Computed values

With r2SCAN, we obtain for Ba2NdNbO6 (C2/m) a density of 6.36 g/cm³ and an energy above competing phases of -29 meV/atom. Measurements on Ba2NdNbO6 (Fm-3m) find a density of 6.534 g/cm³.

Calculations on HoCrO₃ (holmium orthochromite) (#62) with r²SCAN+rVV10 yield a mean electron mass of 1.30 electron masses.

Calculations on As3 Cd2 P1 Si2 (#5) with r²SCAN+rVV10 yield a net moment of 0.0 μB per atom.

With r2SCAN, we obtain for YCuIn (P-62m) a computed band gap of 0.0 eV.

Calculations on the (110) surface of L12 Cu3Au (Pm-3m) with r2SCAN yield a surface energy of 1.5 J/m².

Calculations on Co3 Si2 Th1 (#191) with r2SCAN yield a computed band gap of 0.0 eV.

With r2SCAN, we obtain for the (131) surface of Fe2Co3Si (Cmmm) a work function of 4.8 eV.

With r2SCAN, we obtain for Y₂ZnS₄ thiospinel a density of 3.73 g/cm³, an energy above competing phases of 58 meV/atom and a cohesive energy of 5.01 eV/atom.

Calculations on As1 Sc1 Ti1 (#129) with r2SCAN (remark: the magnetic order is undecided) yield a largest atomic moment of 0.41 μB, a magnetisation of 0.00 T, a size of the spin polarisation at Fermi level of 0.00 % and a lead of parallel spins over the best other order of -2 meV per magnetic atom.

Calculations on TaNi6Al (P63/mmc) with r2SCAN yield a density of 10.16 g/cm³, an energy above competing phases of 9 meV/atom, a cohesive energy of 5.34 eV/atom and a states at Fermi level of 0.15 per eV per atom.

With r²SCAN+rVV10, we obtain for Cu4 P8 Si1 (#88) a volume of 16 Å³ per atom.

Calculations on NaNdFeWO6 (P21) with r²SCAN+U yield an energy of a vacancy of O in a face of 5.02 eV.

With r²SCAN+U+rVV10, we obtain for As1 La1 Ni2 O6 (#1) a largest atomic moment of 1.66 μB, a magnetisation of 0.00 T and a lead of parallel spins over the best other order of -14 meV per magnetic atom.

With r2SCAN, we obtain for Fe3 Pt7 (#12) an energy of the cheapest swap of two unlike atoms of 0.08 eV.

Calculations on a neutral N vacancy in Hf2 N3 Zr2 (#12) with r2SCAN yield a change of the net moment by a vacancy of 0.00 μB.

With r²SCAN+rVV10, we obtain for the (123) surface of AgCuHgSnSe4 (I-4) a surface energy of 0.5 J/m².